First-principles data

With r²SCAN, we obtain for manganese in an interstitial position in rutile TiO₂ a Bader charge on Mn for defect charge state q = +7 of 2.12 e, a Bader charge on Mn for defect charge state q = +6 of 2.08 e, a Bader charge on Mn for defect charge state q = +4 of 1.95 e, a Bader charge on Mn for defect charge state q = +2 of 1.63 e and a Bader charge on Mn for defect charge state q = +1 of 1.29 e. With r2SCAN+rVV10, we obtain for a top Mn atom (originally bonded to 5 Cl) carrying 1 acac (the surface has 1 Cl fewer) on (101̄4) surface of MnCl₂ (A = 1.58 nm² per surface cell) a Mn Bader charge of 1.45 e, a net Bader charge of all ligands of -0.73 e, a Δz(Mn), outward positive of 0.08 angstrom, a d_min(Mn–surface) of 2.43 angstrom and a number of bonds still linking the Mn atom to the surface of 4.